thiophene adsorbed on α-cristobalite SiO2(101) with 2.4 OSiMe3 and 2.4 OH per nm², molecularly adsorbed at 0.61 per nm² by RPBE-D3//r2SCAN+rVV10 (remark: not checked against measurements; one of several forms of this termination) → adsorption energy (negative if bound) -0.47 eV